DFT results

formula  space group  method  remark  result
Ga$_{3}$Ti$_{5}$O  P6$_{3}$/mcm  r²SCAN  the magnetic order is undecided  maximum on-site magnetic moment 0.38 Bohr magnetons; saturation magnetic polarisation J$_{s}$ 0.00 T; absolute DOS spin polarization at E$_{F}$ 0.00 %; energy of the lowest non-ferromagnetic order relative to the ferromagnetic state -4 meV per magnetic atom
VMg$_{5}$O$_{6}$  C2/m  r²SCAN  -  maximum on-site magnetic moment 2.21 Bohr magnetons; saturation magnetic polarisation J$_{s}$ 0.00 T; energy of the lowest non-ferromagnetic order relative to the ferromagnetic state -5 meV per magnetic atom
FeY$_{2}$Li$_{2}$S$_{5}$  P3m1  r²SCAN  the magnetic order is undecided  maximum on-site magnetic moment 3.26 Bohr magnetons; saturation magnetic polarisation J$_{s}$ 0.00 T
Ru$_{3}$Co  P$\bar{6}$m2  r²SCAN  the magnetic order is undecided  maximum on-site magnetic moment 2.02 Bohr magnetons; saturation magnetic polarisation J$_{s}$ 0.00 T; absolute DOS spin polarization at E$_{F}$ 0.00 %; energy of the lowest non-ferromagnetic order relative to the ferromagnetic state -2 meV per magnetic atom
Al2RuVO6  P63/mmc  r2SCAN+U  -  maximum on-site magnetic moment 1.58 Bohr magnetons; saturation magnetic polarisation J$_{s}$ 0.00 T; absolute DOS spin polarization at E$_{F}$ 96 %; energy of the lowest non-ferromagnetic order relative to the ferromagnetic state -49 meV per magnetic atom
NbRuGaO$_{6}$  Pnc2  r²SCAN  -  maximum on-site magnetic moment 1.06 Bohr magnetons; saturation magnetic polarisation J$_{s}$ 0.00 T; energy of the lowest non-ferromagnetic order relative to the ferromagnetic state -2 meV per magnetic atom
Cr2NiIr3  P-62m  r²SCAN  -  maximum on-site magnetic moment 2.60 Bohr magnetons; saturation magnetic polarisation J$_{s}$ 0.00 T; absolute DOS spin polarization at E$_{F}$ 0.00 %; energy of the lowest non-ferromagnetic order relative to the ferromagnetic state -298 meV per magnetic atom
ZrFe$_{2}$S$_{7}$  Pmn2$_{1}$  r2SCAN+rVV10  -  maximum on-site magnetic moment 2.95 Bohr magnetons; saturation magnetic polarisation J$_{s}$ 0.00 T; energy of the lowest non-ferromagnetic order relative to the ferromagnetic state -144 meV per magnetic atom